InCr2Ti3N4 (P63/mmc)
functional: r²SCAN
highest magnetic moment on any atom: 1.93 Bohr magnetons
net magnetization: 0.00 T
unsigned degree of spin polarisation at EF: 0.00 %
energy of the lowest non-ferromagnetic order relative to the ferromagnetic state: -38 meV per magnetic atom